Simulation summary

Q: What does r2SCAN+rVV10 on rescaled rev-vdW-DF2 geometries give for Br in place of one Ni atom 3.8 Å below the Si-terminated NiSi2(111) surface (Br relaxes off the site) (remark: the same calculation in rev-vdW-DF2 missed its lab check on pure metals)?
A: The formation energy of substitutional Br on the Ni site, with μ_Br from gas-phase HBr − ½ H2 and μ_Ni from ferromagnetic bulk Ni is 7.07 eV.

Q: What does r2SCAN-D4//ωB97X-D3(BJ) give for electron ionization of gaseous Ni(CO)3 with neutral loss of Ni(CO)2 to leave CO⁺ and 2 free electrons (remark: not checked against measurements)?
A: The thermochemical threshold at 0 K is 15.54 eV.

Task: estimate the transition-state theory on rev-vdW-DF2//r2SCAN+rVV10 result for the reaction OH* + PhPO3H2 → C6H6O3P* + H2O (PhPO3H2 = phenylphosphonic acid) on SiOCH, modeled as methylated amorphous SiO2 with 2.8 Si-CH3 and 1.4 OH per nm² (10 Pa gas pressure, 1.45 nm² cell) (remark: this method missed its lab check on sticking probabilities; one patch of a glass that a learned potential made; the slab may have a lower form).
Answer: log10(net TOF / s⁻¹) at 150 °C, without competing reactions -8.7, log10(net TOF / s⁻¹) at 250 °C, without competing reactions -7.3, log10(net TOF / s⁻¹) at 350 °C, without competing reactions -6.5 and log10(net TOF / s⁻¹) at 450 °C, without competing reactions -5.8

Task: estimate the r2SCAN-D4//ωB97X-D3(BJ) result for gaseous PFCl (name: chlorofluorophosphorus) (remark: not checked against measurements).
Answer: vertical ionization energy 8.99 eV, adiabatic ionisation potential (AIP) 8.83 eV, vertical electron affinity (VEA) 0.77 eV, EA_ad 1.02 eV and vertical detachment energy (VDE) of the anion 1.22 eV

Q: What does ωB97M-V without VV10//ωB97X-D3(BJ) give for gaseous Si(NH2)(NMe2) (name: amido(dimethylamido)silicon) (remark: not checked against measurements)?
A: The mean static electronic polarisability is 11.4 Å³.

Task: estimate the ωB97X-D3(BJ) result for gaseous MoMeF3⁺ (doublet, cation of: trifluoro(methyl)molybdenum).
Answer: minimum stockholder (Hirshfeld) spin population at an individual F atom 0.01 and highest Hirshfeld spin population among the fluorine atoms 0.06

Q: What does DFT (r2SCAN) give for an O vacancy near the interface of SiO2 on the ±c polar faces of 4H-SiC (1.7 Å into the amorphous SiO2 from interface 2, the C face, (000-1), of 4H-SiC against SiO2, at a site bonded to 2 Si, Fermi level at the VBM of 4H-SiC, against O2 molecules) (remark: one site in one model; not checked against measurements)?
A: The ΔHf (q = +2) is 5.30 eV, the ΔHf (q = +1) is 5.65 eV, the ΔHf (q = 0) is 6.01 eV, the ΔHf (q = -1) is 7.97 eV and the ΔHf (q = -2) is 10.99 eV.

Q: What does PBE0-D3(BJ)//ωB97X-D3(BJ) give for the gas-phase dissociative electron attachment e⁻ + ReO(OMe) → Re(OMe)⁻ + O (remark: not checked against measurements)?
A: The thermochemical threshold at 0 K is 6.09 eV.

Task: estimate the r2SCAN+rVV10 result for the reaction Si-N + HF → Si-F + H-N of one molecule with one Si-N bond in amorphous Si46N32C26H28 (SiCN:H, [H] = 21 at.%) (cleavage of one typical 1.73 Å bond between the attacked Si (bonded to 2 N, 2 C) and N (bonded to 3 Si, at 121° and 122° to the cleaved bond)) (remark: this method missed its lab check on reaction energies; the glass is a bond-switching model; this glass's gap and easiest reactions may be those of defects; the attacked bond doesn't fully break).
Answer: reaction energy ΔE referenced to the isolated molecule and the bare glass, negative if favorable 0.75 eV

Q: What does DFT (r2SCAN) give for an O atom (bonded to 1 Ga and 2 Zn at 1.83 to 2.02 Å) in amorphous InGaZnO4 generated with a cooling rate of 270 K/ps (quenched sample no. 7, free of defects) (remark: such values missed their lab check; a learned potential made the glass)?
A: The C_Q(¹⁷O) is 4.43 MHz and the quadrupolar asymmetry is 0.81.

Q: What does ωB97M-V/SMD//B3LYP-D4 give for the reaction of H2O2 with Sn(OH)3–OSn(OH)3 (model compound for SnO2) in water that cleaves the Sn–O linkage but not the reagent's O–O bond (extra explicit waters: 3, etchant: 1 M, path: new group binds to the metal first) (remark: this method missed its lab check; the change with temperature is unreliable; the metal has fewer neighbors than in many solids, so may react far more easily than its film; the metal may hold too few waters; ωB97M-V's barriers on metals are below measured ones; forms with a further bridge, which can be much lower, were left out)?
A: The Gibbs free energy of activation ΔG‡ at 80 °C for the greatest climb from the reactants or any previously reached minimum is 49.4 kJ/mol and the log10 of the Eyring rate constant per bond (s⁻¹) at 80 °C and 1 M etchant is 5.6.

Q: What does rev-vdW-DF2 give for the loss of one O atom from adsorbed RuO2 to the Ru(0001) surface, leaving RuO* and O*, at an iodine precoverage of 5.9 atoms per nm² (1.02 nm² surface supercell) (remark: this method missed its lab check on clean surfaces' barriers; the barrier may be too high, as the path starts above the reactants' lowest state; any barrier to entering the layer is left out)?
A: The apparent activation barrier, referenced to the gas-phase reactant is -3.64 eV.

Task: estimate the PBEsol (partly with r2SCAN force constants) + T-matrix and Boltzmann transport result for Na at an interstitial site in GaAs (charge state +1, free-carrier scattering neglected, defect concentration 1 × 10²⁰ cm⁻³) (remark: the same calculation in r2SCAN missed its lab check on dopants that give free carriers; the defect's scattering is probably a little low).
Answer: decrease in the lattice contribution to the thermal conductivity at room temperature 23 % and added lattice thermal resistivity Δ(1/κL) at room temperature 8.2 m K/kW

Q: What does r2SCAN+rVV10 with PBEsol's Born charges and ε∞ give for gadolinium- and tantalum-doped TiO2 anatase (1 Gd and 1 Ta in place of titanium in 8 formula units) (most stable ordering identified (P1), optimized at zero stress, undistorted anatase axes labeled so that a ≤ b, single-domain state at 0 K and fixed strain) (remark: this method missed its lab check; seems to include a switch that may be irreversible; the cell is polar, so this may be a frozen ferroelectric's response)?
A: The b-axis relative permittivity between −1 and +1 MV/cm is 99.3, the induced polarization along b at 1 MV/cm (stiffer sense) is 4.55 μC/cm², the stored energy density ∫E dP from 0 to 1 MV/cm along b, on the stiffer side of the P–E curve is 2.23 J/cm³, the b-axis polarization induced by a 1 MV/cm field of the softer polarity is 12.85 μC/cm² and the dielectric energy density at 1 MV/cm applied in the more easily polarised sense of the b axis is 2.33 J/cm³.

Task: estimate the RPBE//rev-vdW-DF2 result for MoOF on Mo(110) (remark: the same calculation in rev-vdW-DF2 missed its lab check).
Answer: surface binding energy of the adsorbate, Eb (negative if bound) -4.38 eV and formation energy (reference phases: Mo(s), HF(g), H2O(g), H2(g)) -1.54 eV

Task: estimate the rev-vdW-DF2 result for an adlayer of acac on Si-terminated PtSi(011) (axes b < a < c) (1.58 nm² cell, acac: acetylacetonate) (remark: not checked against measurements; the program warned about an electronic state).
Answer: adlayer formation energy per adsorbate at 2.5 nm⁻², from CH4(g), H2O(g) and H2(g) 3.42 eV